Simulation summary

pristine Si₀.₅Ge₀.₅(100) with buckled dimers in a p(2×2) arrangement, surface Ge atom (bonded to Si and 2 Ge, and to O of the adsorbate; 0.6 Å below the adsorbate-free surface's top heavy atom) beside intact adsorbed O2, surface coverage 0.82 nm⁻² | r²SCAN on r²SCAN+rVV10 geometries (remark: one random arrangement of the alloy; at best metastable, as a reacted form is lower) | Bader charge of Ge (ground state) 0.41 e | Bader charge of Ge (with the core hole, counting its charge) 0.09 e
4H-carborundum, Mn on the Si site, 4H, Si(k) site, charge state -1, 4 unpaired electrons | DFT (r2SCAN) (remark: rough, as its electronic state depends on the k-points; sensitive to a small gap between the defect's levels) | on-site force constant of Mn (softest direction) 12.5 eV/Å² | on-site force constant of Mn (intermediate direction) 18.4 eV/Å² | on-site force constant of Mn (stiffest direction) 19.0 eV/Å²